formula; space group; case; method; remark; result
rhombohedral Ge6 Si5 Sn3; R3m, No. 160; -; PET-MAD-S 1.6 (machine-learned potential); without LO-TO splitting; top optical phonon 464 cm⁻¹
rhombohedral Ge1 I6 Pb2; R3̄m, No. 166; -; rev-vdW-DF2; -; bulk modulus 15 GPa
monoclinic Ni1 Se4 W1; P2/c, No. 13; under uniaxial strain of +1.5% in the [100] direction, other dimensions fixed; LDA; -; density of states within about 0.4 eV of the Fermi level 0.678 states/eV per atom
hexagonal Al3 Ir2 Ru1 Sc3; P6̄2m, No. 189; uniaxial [0001] strain of -2.4%; GGA-PBEsol; -; "density of states within about 0.2 eV of the Fermi level 0.779 states/eV per atom; energy relative to the unstrained cell 3.517 meV/atom; uniaxial stress, positive in tension -3.026 GPa"